First-principles data

We ran r²SCAN+rVV10 on Hf(HPO3)2 (P-3, trigonal) and found that its CBM effective mass is 0.99 m_0.

We ran r²SCAN+rVV10 on HoSCl (Pmmn) and found that its minimum holmium–chlorine bond distance d_min is 2.64 Å and its minimum holmium–sulfur bond distance d_min is 2.69 Å.

When Ba3GdFe2O9 (P3m1) is calculated with r²SCAN+U, the CBM effective mass is 3.50 m_0.

We ran DFT (r2SCAN) on Mo2Pd6Ag (P-6m2) and found that its reflectivity for light of wavelength 450 nm is 61 %, its reflectivity for light of wavelength 550 nm is 61 %, its reflectivity for light of wavelength 633 nm is 62 % and its reflectivity for light of wavelength 650 nm is 63 %.